Calculated properties

At the r2SCAN+rVV10 level, GePS (Pnna) shows a m_e* of 0.94 m_e. According to r2SCAN, Rh2FeSi (rhodium iron silicide) (Cmcm) has an enthalpy of formation of -0.53 eV per atom. At the r2SCAN+rVV10 level, ZrVTe4 (zirconium vanadium telluride) (P2/m) shows a calculated density of 6.41 g/cm^3. According to r2SCAN+rVV10, MnTaS4 (P2/m) has a logarithmic derivative of the magnetic moment with respect to volume of 0.53 and a hydrostatic bulk modulus of 30.9 GPa. At the r2SCAN level, K2PaU3O12 (potassium protactinium uranium oxide) (R-3m) shows a computed energy band gap of 0.00 eV. At the r2SCAN+rVV10 level, Ag3TiSe4 (silver titanium selenide) (P-43m) shows an ω_p of 2.04 eV, a root-mean-square Fermi velocity of 2.81 ×10⁵ m/s and a ρ·λ of 34.1 ×10⁻¹⁶ Ω m². According to r2SCAN, CsGdN4H8 (Cc) has a magnetic transition temperature (MFA) of 5.7 K, a θ_CW of -5.6 K, a magnon band width of 0.43 meV and a maximum magnon propagation speed of 0.19 km/s. According to r2SCAN+U, MnTiWO6 (manganese titanium tungsten oxide) (P-31c) has a number of electrons in occupied 3d states per Mn atom of 5.1, a manganese 3d band centre (filled states only, valence band top at zero) of -2.08 eV, a number of electrons in occupied 3d states per Ti atom of 1.9, a titanium 3d band centre (filled states only, valence band top at zero) of -4.09 eV, a number of electrons in occupied 5d states per W atom of 2.9 and a tungsten 5d band centre (filled states only, valence band top at zero) of -5.22 eV. At the r2SCAN level, K2CrMoN4 (potassium chromium molybdenum nitride) (P1) shows a valence-band separation E_v1 − E_v2 within the VBM spin channel of 0.21 eV. According to r2SCAN+rVV10, AuFrSiS3 (C2/m) has a hole effective mass along the b axis of 1.1 m_e, a hole mass 11° off the c-axis of 1.2 m_e and a hole effective mass at 11° from the a* axis of 1.3 m_e. At the r2SCAN+rVV10 level, C13H9AlBCl6N (P-1) shows a number of electrons in occupied 2p states per B atom of 1.3, a boron 2p band centre (filled states only, valence band top at zero) of -5.61 eV, a number of electrons in occupied 2p states per C atom of 2.8, a carbon 2p band centre (filled states only, valence band top at zero) of -4.95 eV, a number of electrons in occupied 3p states per Cl atom of 5.4 and a chlorine 3p band centre (filled states only, valence band top at zero) of -2.53 eV. According to r2SCAN, intermetallic Eu5Pt4 (Pnma) has a DOS at E_F of 1.00 per eV per atom. At the r2SCAN level, intermetallic Ba3Rh2 (R-3) shows a principal EFG component V_zz at the Rh site of -4.11 ×10²¹ V/m² and a Rh-site field-gradient asymmetry parameter of 0.11. According to HSE06, Na3CuCO7P (P21/m) has a maximum absolute site-projected moment within Cu spheres of 0.77 μB. At the r2SCAN level, pseudowollastonite (CaSiO3) (C2/c) shows a density-of-states mass of conduction electrons of 0.49 m_e, an effective DOS N_c (T = 300 K) of 8.5e+18 cm^-3, a splitting between the lowest and second-lowest conduction bands of 0.27 eV, a m_h* of 5.5 m_e, a m_h* (DOS) of 5.5 m_e and a hole effective density of states (Nv) at 300 K of 3.2e+20 cm^-3. According to r2SCAN, intermetallic Pd5Pt5Cu2 (C2/m) has a number of electrons in occupied 4d states per Pd atom of 9.3, an occupied Pd 4d band centre relative to E_F of -2.83 eV, a number of electrons in occupied 5d states per Pt atom of 9.0, an occupied Pt 5d band centre relative to E_F of -3.13 eV, a number of electrons in occupied 3d states per Cu atom of 9.7 and an occupied Cu 3d band centre relative to E_F of -2.09 eV. According to r2SCAN, intermetallic Rh3Zn3Ga (Cmmm) has an interband ε_2 at 3 eV of 9.8 and an interband ε_2 at 5 eV of 6.6. At the r2SCAN level, intermetallic Ag6InGa (R-3) shows an enthalpy of formation of 0.02 eV per atom. According to r2SCAN, intermetallic LaMg2Ga6 (Immm) has an interband ε_2 at 0.5 eV of 33, an interband ε_2 at 0.75 eV of 26, an interband ε_2 at 1 eV of 32, an interband ε_2 at 1.25 eV of 37, an interband ε_2 at 1.5 eV of 35 and an interband ε_2 at 2 eV of 36. According to r2SCAN+rVV10, RbNiPS4 (I4/mcm) has an enthalpy of formation of -0.72 eV per atom. At the r2SCAN level, Y2Rh9B6 (P6/mmm) shows a reflectance (λ = 450 nm) of 40 %, a reflectance (λ = 550 nm) of 47 %, a reflectance (λ = 633 nm) of 52 % and a reflectance (λ = 650 nm) of 53 %. According to r2SCAN, intermetallic FeZn2 (Cmcm) has a σ_abs/V for a small spherical nanoparticle in water at λ = 400–700 nm of 16 μm²/μm³ and a σ_abs/V for a small spherical nanoparticle in water at λ = 700–1350 nm of 5.3 μm²/μm³. According to r2SCAN, TiTa2C3 (Immm) has an interband ε_2 at 0.5 eV of 35, an interband ε_2 at 0.75 eV of 15, an interband ε_2 at 1 eV of 9.7, an interband ε_2 at 1.25 eV of 8.1, an interband ε_2 at 1.5 eV of 8.0 and an interband ε_2 at 2 eV of 7.6. According to r2SCAN, Sc6AuSe3S2 (C2/m) has a minimum scandium–sulfur bond distance d_min of 2.63 Å, a minimum gold–scandium bond distance d_min of 2.68 Å and a minimum scandium–selenium bond distance d_min of 2.72 Å.